Computed values

With DFT-HSE06, we obtain for Mg2Pb3GeSn2Se8 (space group C2/m) (remark: doubtful: it includes the strain energy of another functional's geometry) an excess enthalpy over a mechanical mixture of Cmmm MgPb2SnSe4 and Cmmm MgGe2SnSe4 of 2.464 meV atom⁻¹.